First-principles data

crystal, case, theory, remark, result
amorphous oxide of In and Zn in the atomic ratio 2:1, "In atom (bonded to 6 O at 2.13 to 2.37 Å), defect-free, quenched sample 8", r2SCAN with semicore states, "such values missed their lab check, which had only other elements; a learned potential made the glass", QCC C_Q for In-115 171 MHz
amorphous oxide of In and Ga in the atomic ratio 3:1, "In atom (bonded to 6 O; 3.84 Å from the defect) at interstitial H (charge +1; as a hydroxyl; nearest metals Ga at 2.5 Å, In at 2.6 Å, In at 2.9 Å, In at 3.0 Å and In at 3.1 Å)", DFT-r2SCAN, "such values missed their lab check, which had only other elements; a learned potential made the glass", QCC C_Q for In-115 230 MHz; EFG asymmetry parameter η 0.15